{"compound": "monoclinic Cm₄VO₄Se₄", "space_group": "No. 12", "method": "r2SCAN meta-GGA", "V–O nearest-neighbor distance [Å]": 1.83, "nearest-neighbour distance d(Cm–O) [Å]": 2.30, "V–Se nearest-neighbor distance [Å]": 2.63, "nearest-neighbour distance d(Cm–Se) [Å]": 3.02}
{"compound": "orthorhombic Ba₅PdAu₂O", "space_group": "No. 36", "method": "r2SCAN meta-GGA", "Ba–O nearest-neighbor distance [Å]": 2.40, "Ba–Pd nearest-neighbor distance [Å]": 3.11, "Ba–Au nearest-neighbor distance [Å]": 3.37}
{"compound": "SrMg3In4", "space_group": "P4/mmm", "method": "r2SCAN meta-GGA", "Mg–In nearest-neighbor distance [Å]": 3.08, "Sr–In nearest-neighbor distance [Å]": 3.34}
{"compound": "monoclinic Y₄RuIr", "space_group": "No. 14", "method": "r2SCAN meta-GGA", "Y–Ru nearest-neighbor distance [Å]": 2.76, "Y–Ir nearest-neighbor distance [Å]": 2.79}
{"compound": "Nb4SnB2As", "space_group": "P-6m2", "method": "r2SCAN meta-GGA", "Nb–B nearest-neighbor distance [Å]": 2.27, "Nb–As nearest-neighbor distance [Å]": 2.64, "Nb–Sn nearest-neighbor distance [Å]": 2.96}
{"compound": "orthorhombic Pu₂TcN₃", "space_group": "No. 71", "method": "r2SCAN meta-GGA", "Tc–N nearest-neighbor distance [Å]": 1.90, "Pu–N nearest-neighbor distance [Å]": 2.29}
{"compound": "tetragonal LaGdZn₂As₂O₂", "space_group": "No. 99", "method": "r2SCAN meta-GGA", "Gd–O nearest-neighbor distance [Å]": 2.29, "La–O nearest-neighbor distance [Å]": 2.38, "Zn–As nearest-neighbor distance [Å]": 2.55}
{"compound": "orthorhombic Ba₂BiCuS₅", "space_group": "No. 36", "method": "r2SCAN+rVV10", "Cu–S nearest-neighbor distance [Å]": 2.27, "Bi–S nearest-neighbor distance [Å]": 2.58, "Ba–S nearest-neighbor distance [Å]": 3.12}
{"compound": "cubic TiCoNiSi", "space_group": "No. 216", "method": "r2SCAN meta-GGA", "Co–Si nearest-neighbor distance [Å]": 2.49, "Ti–Co nearest-neighbor distance [Å]": 2.49, "Ti–Ni nearest-neighbor distance [Å]": 2.49}
{"compound": "rhombohedral Mg₃CdI₈", "space_group": "No. 166", "method": "r2SCAN+rVV10", "Mg–I nearest-neighbor distance [Å]": 2.93, "Cd–I nearest-neighbor distance [Å]": 2.98}
{"compound": "monoclinic FrBaTaS₄", "space_group": "No. 11", "method": "r2SCAN+rVV10", "Ta–S nearest-neighbor distance [Å]": 2.26, "Ba–S nearest-neighbor distance [Å]": 3.18, "Fr–S nearest-neighbor distance [Å]": 3.59}
{"compound": "rhombohedral Cs₄ZnP₂", "space_group": "No. 166", "method": "r2SCAN+rVV10", "Zn–P nearest-neighbor distance [Å]": 2.19, "Cs–P nearest-neighbor distance [Å]": 3.50}
{"compound": "Li4Cr3Ti5O16", "space_group": "Cm", "method": "r2SCAN+U", "Li–O nearest-neighbor distance [Å]": 1.75, "Ti–O nearest-neighbor distance [Å]": 1.92, "Cr–O nearest-neighbor distance [Å]": 1.93}
{"compound": "tetragonal MgAg₂Sb", "space_group": "No. 123", "method": "r2SCAN meta-GGA", "nearest-neighbour Ag–Ag distance [Å]": 3.00, "Mg–Sb nearest-neighbor distance [Å]": 3.00}
{"compound": "Ba4SiAt4", "space_group": "C2/m", "method": "r2SCAN+rVV10", "Ba–Si nearest-neighbor distance [Å]": 3.21, "Ba–At nearest-neighbor distance [Å]": 3.59}
{"compound": "tetragonal YSc₂Zr₂", "space_group": "No. 127", "method": "r2SCAN meta-GGA", "nearest-neighbour Zr–Zr distance [Å]": 3.00, "Sc–Zr nearest-neighbor distance [Å]": 3.05, "Y–Zr nearest-neighbor distance [Å]": 3.44}